Simulation summary

PBE+D3(BJ) predicts that a neutral W-on-Mo antisite defect (WMo) (site 2 of 2) in NbWMo$_{2}$S$_{8}$ [P3m1] (periodic cell with 36 atoms) has an average outward breathing displacement of the defect's nearest neighbours of 0.000 Å and a largest displacement magnitude among host-lattice atoms of 0.005 Å.